Simulation summary

With HSE06, we obtain for the orthorhombic Y3Pt(100) surface (Pnma) (thickness t = 10.5 Å) a calculated electronic band gap of 0.00 eV.

With LDA, we obtain for the (110) surface of MgRh2Si (Fm-3m) (8.4 Å film) a work function φ of 4.63 eV.

Calculations on a neutral Rh-on-P antisite defect (9-fold site) in trigonal TaRhP (P31m) (27-atom host supercell, chemical potentials taken from the elemental phases) with PET-MAD-S 1.6 (machine-learned potential) yield an energy of formation of 1.52 eV.

Calculations on monoclinic Pd2Au2AgCu2 (C2/m) with PET-OMat-S (machine-learned potential) yield a formation energy from the elements of -0.10 eV atom⁻¹.

With HSE06, we obtain for an As-on-S substitution in tetragonal magnesium sulphide (MgS) (P4_2/mnm) (1 of 16 replaced) a lattice parameter along the a axis of 6.844 angstrom, a lattice parameter c of 4.088 angstrom, an avg. dopant–NN distance (4 neighbors) of 2.613 angstrom and a change in cell volume per atom of 1.285 %.

With LDA, we obtain for a Bi-on-Nb substitution (site 1 of 2) in niobium trisulphide-I (1 of 8 replaced) (remark: doubtful: it includes the strain energy of another functional's geometry) a substitution energy of 3.62 eV.

Calculations on HfW2MoSi7As (Amm2) (middle pair) with r²SCAN-L yield a density of electronic states g(E) within roughly 0.4 eV on either side of the Fermi level of 0.270 states/eV per atom.

With r2SCAN, we obtain for the orthorhombic Sc2HfPd3Ge3(110) surface (Amm2) (thickness t = 5.5 Å) a work function φ of 3.94 eV.

With HSE06, we obtain for the triclinic Sc2GeTe4(001) surface (P-1) (thickness t = 19.2 Å) a calculated E_g^dir of 0.954 eV.

Calculations on an Ag-on-Si substitution in zinc orthosilicate phase II (1 of 8 replaced) with LDA (remark: doubtful: it includes the strain energy of another functional's geometry) yield a substitution energy of 12.20 eV.

With PBEsol, we obtain for a Sb-on-Bi substitution in rhombohedral La8Bi3Te4Se (R-3m) (1 of 6 replaced) a density of electronic states g(E) within roughly 0.4 eV on either side of the Fermi level of 0.552 states/eV per atom.

With PBEsol, we obtain for monoclinic Al6PAs2Sb3 (Cm) an electron band mass of 0.34 m₀.

With PET-OMat-S (machine-learned potential), we obtain for the orthorhombic La4RuIr(100) surface (Cmmm) (thickness t = 18.8 Å) a specific surface energy of 0.55 J m⁻².

Calculations on a Cu-on-Ni substitution in cubic MoPtNi4 (F-43m) (1 of 16 replaced) with r²SCAN+rVV10 yield a substitution energy of 0.33 eV.

Calculations on BeHg2S3 (Cmc21) with PBEsol yield a volume per atom of 20.8 Å^3/atom.

Calculations on monoclinic AsSeCl (P2_1/m) with MS2 yield a hole effective mass (harmonic mean over directions) of 1.072 m₀.

With vdW-DF3-opt2, we obtain for the tetragonal SrRhNiGa2(100) surface (I-4m2) (thickness t = 8.2 Å) a work function φ of 4.00 eV.

With GAM, we obtain for a (101) slab of TaAu (slab thickness ca. 12 Å, Miller indices {111} in the underlying cubic lattice, Zr substitution at the outermost Ta positions) a work function φ of 4.06 eV.

Calculations on a C-on-Be substitution in zinc-blende beryllium selenide (F-43m) (1 of 27 replaced) with TM yield a calculated largest energy gap near the Fermi level of 1.167 eV and a calculated ε(lowest unoccupied) − ε(highest occupied) of 1.167 eV. Experiment gives undoped BeSe (F-43m) a band gap of 4.2 eV.

With PBEsol, we obtain for tetragonal Zr4NiGa (I422) (remark: without LO-TO splitting) an ω_max(Γ) of 249 cm⁻¹.

With PBEsol+DMFT, we obtain for orthorhombic Sc2CoP (Amm2) a maximum PM-phase persistent d-shell moment of 0.223 μB, a largest instantaneous d-shell magnetic moment of 1.423 μB and a quasi-particle mass in units of the bare band mass of 1.279.

Calculations on TlCuS (P4/nmm) with rVV10 yield a G_Hill of 8.89 GPa, a VRH Young's modulus of 24.61 GPa, an elastic stiffness coefficient c11 of 62.56 GPa, an elastic stiffness coefficient c12 of 18.74 GPa, an elastic stiffness coefficient c13 of 30.96 GPa and an elastic stiffness coefficient c33 of 36.61 GPa.

With HSE06, we obtain for the tetragonal HfCuSi2(100) surface (P4/nmm) (thickness t = 9.1 Å) a calculated electronic band gap of 0.00 eV.

With SevenNet-0 (machine-learned potential), we obtain for trigonal BaNbRhO6 (P312) an elastic stiffness coefficient c44 of 23.21 GPa, a Poisson's ratio (Hill) of 0.362, a longitudinal wave speed c_L in a polycrystal of 4.614 km s⁻¹, a polycrystalline shear wave velocity of 2.148 km s⁻¹ and a Debye characteristic temperature from elastic data of 286.3 K.

Calculations on a neutral P-on-Al antisite (site 1 of 2) in Ga4Al3P7 (Imm2) (28-atom cell) with LDA yield a calculated largest energy gap near the Fermi level of 0.594 eV and a calculated ε(lowest unoccupied) − ε(highest occupied) of 0.000 eV.

With PBEsol, we obtain for tetragonal TaPd8 (I4/mmm) a volume per atom of 14.7 Å^3/atom.

Calculations on the fcc nickel(111) surface (thickness t = 6.0 Å) with r2SCAN (remark: doubtful: it includes the strain energy of another functional's geometry) yield a specific surface energy of 2.09 J m⁻². In experiments on Ni (Fm-3m), the mean surface energy is 2.28 J/m² (solid-vapor surface).

With r²SCAN+rVV10, we obtain for cubic RuAl12 (Im-3) a calculated electronic band gap of 0.00 eV.

With HSE06, we obtain for the tetragonal Sr4Mg3Al(110) surface (P4/mmm) (thickness t = 5.7 Å) a work function φ of 2.61 eV.

With vdW-DF2, we obtain for a neutral Y interstitial in Y4Sb3S (Cmmm) (32-atom cell) a density of electronic states g(E) within roughly 0.4 eV on either side of the Fermi level of 0.395 states/eV per atom.

With SCAN+rVV10, we obtain for a neutral vacancy on the W sublattice (next to 4 Mo and 4 W) in tetragonal W3Mo4 (I4/mmm) (W-rich limit, 35-atom supercell) (remark: doubtful: it includes the strain energy of another functional's geometry) an energy of formation of 3.57 eV.

With r2SCAN, we obtain for the tetragonal CoNi2Cu2Al5(110) surface (P4mm) (thickness t = 8.2 Å) a specific surface energy of 1.55 J m⁻².